{"formula": "bare amorphous HfO2 substrate", "case": "C atom (bonded to 2 H, O and C) of intact adsorbed EtOH, surface coverage 0.84 nm⁻²", "xc": "r2SCAN ΔSCF on r2SCAN+rVV10 geometries", "remark": "not checked against measurements; one small patch, and a learned potential made the glass; at best metastable, as a reacted form is lower", "C 1s core-electron binding-energy shift referenced to the C with 2 H, O and C neighbours in gas-phase EtOH [eV]": -0.39, "initial-state part of the C 1s shift (relative to C bonded to 2 H, O and C in gaseous EtOH) [eV]": 0.99, "final-state (screening) part of the C 1s shift (relative to C bonded to 2 H, O and C in gaseous EtOH) [eV]": -1.38}